First-principles data

Compound & Case & Theory & Remark & Quadrupole coupling C_Q of ⁷¹Ga [MHz] & Field-gradient asymmetry η \\
\hline
amorphous gallium zinc oxide with an atomic Ga:Zn ratio of 2:1 & Ga atom (with a share of the trapped electrons; neighbours O at 1.85, 1.88 and 1.90 Å; nearest metal Zn at 2.49 Å; 4.39 Å from the defect) at interstitial H (charge -1; as a hydroxyl; nearest metals Ga at 2.3 Å, Zn at 2.4 Å, Ga at 2.5 Å, Ga at 2.5 Å and Zn at 2.7 Å) & r2SCAN meta-GGA & such values missed their lab check; a learned potential made the glass; metals trap two of the electrons; includes a lasting rearrangement of the glass & -11.8 & 0.82 \\
amorphous indium gallium oxide with an atomic In:Ga ratio of 1:5 & Ga atom (bonded to 5 O; 3.06 Å from the defect) at an O vacancy holding one H (charge +1; as H on metal; the missing O was bonded to 1 In and 2 Ga; nearest metals Ga at 2.0 Å, In at 2.1 Å, Ga at 3.0 Å, Ga at 3.1 Å and Ga at 3.6 Å) & r2SCAN meta-GGA & such values missed their lab check; a learned potential made the glass & -22.4 & 0.65 \\